| Crystal | Space group | Case | Method | Result |
|---|---|---|---|---|
| (112̄0) GaVC₂ surface | P6₃mc | 4.9 Å thick | PET-MAD-S 1.6 (machine-learned potential) | γ_surf 1.89 J/m2 |
| CdGeBr6 | R3 | sheet, 3 layers | HSE06@PBE | calculated band gap 2.44 eV |